Crystal  Symmetry  Case  Theory  Remark  Result  experimental value
GeSn$_2$Te$_4$  #2  -  r²SCAN+rVV10  -  density of states within about 0.4 eV of the Fermi energy 0.367 states/eV per atom  -
YZrIr  P31m  -  r²SCAN  -  density of states within about 0.4 eV of the Fermi energy 0.880 states/eV per atom  -
CdHgSe2  Cm  -  HSE06  -  cell length a 14.45 Å; b-axis length 4.361 Å; unit cell dimension c 7.537 Å; calculated density 6.688 g cm⁻³; average nearest-neighbour interatomic distance 2.664 Å; β (conventional cell) 100.1 deg  -
Ga$_2$LaNiRu  #129  (100) surface plane, film thickness 6.5 Å  r²SCAN  doubtful  density of states within about 0.2 eV of the Fermi energy 0.543 states/eV per atom  -
GaLa$_6$Sb$_2$  #189  (10$\bar{1}$0) surface plane, film thickness 22.1 Å  r²SCAN+D3(BJ)-ATM+SOC  -  work function φ 2.90 eV  -
GaAlP2  C2/m  -  r²SCAN  -  cell length a 13.09 Å; b-axis length 3.852 Å; unit cell dimension c 6.672 Å  -
La2HfO5  Cmcm  Zr substituting for La, 1 in 8  PBEsol  -  substitution energy 1.61 eV  -
CrH$_6$Sc$_2$  #225  (111) surface plane, film thickness 15.0 Å  HLE16  -  ionization energy 3.85 eV  -
ErGa$_4$V$_2$  #139  (101) surface plane, film thickness 4.0 Å  PBEsol+DMFT  4f levels left out  computed energy band gap 0.00 eV  -
Ga3Al4P6As  Cm  -  MN12-SX  -  computed largest E$_g$ near the Fermi energy 2.215 eV; computed electronic gap between occupied and empty levels 2.215 eV  -
Cu2CdSnTe4  I-42m  Mo substituting for Cd, 1 in 4  PBEsol+DMFT  -  maximum long-time d-shell magnetic moment in the paramagnetic phase 1.278 μ_B; largest instantaneous d-shell moment m$_{inst}$ 2.095 μ_B  -
AuLaSn  #186  (11$\bar{2}$0) surface plane, film thickness 9.5 Å  r²SCAN  -  density of states within about 0.2 eV of the Fermi energy 0.311 states/eV per atom  -
CdSSe$_4$Zn$_4$  #119  -  Stillinger-Weber (force field)  -  mean atomic volume 23.1 Å³/atom  -
Ru4RhAl5  P4/mmm  (110) surface, 8.4 Å film  PET-OMAD-S (machine-learned potential)  -  surface energy 2.32 J/m²  -
Al$_4$Au$_3$Ca$_2$In  #115  Hg-on-In substitution, sublattice concentration 1/4  r²SCAN  -  density of states within about 0.4 eV of the Fermi energy 0.387 states/eV per atom  -
silicon dioxide (SiO$_2$)  #14  -  r²SCAN  -  cell length a 8.522 Å; b-axis length 4.939 Å; unit cell dimension c 9.801 Å; calculated density 2.336 g cm⁻³; average nearest-neighbour interatomic distance 1.611 Å; β (conventional cell) 124.1 deg  SiO2 (amorphous, fused quartz fiber): density = 2.2 g/cm³